We ran rev-vdW-DF2 on WBr5* + H* → WBr4* + HBr* on Si-terminated tetragonal WSi2(112) at a precoverage of 7.2 H/nm² (simulation cell of 1.24 nm² in the surface plane) (remark: the barrier may be too high, as the path starts above the reactants' lowest state; the layer rearranges into a higher form than its reference, and a lower one may exist) and found that its W-Br bond length in the transition state (breaking bond) is 3.51 Å, its bromine-hydrogen distance in the activated complex (bond being formed) is 1.50 Å, its magnitude of the imaginary frequency at the transition state in the rigid-slab approximation is 52 1/cm, its total net Bader charge of the adsorbed species in the TS geometry is -0.64 e and its zero-point vibrational energy correction to the forward reaction barrier is -0.07 eV.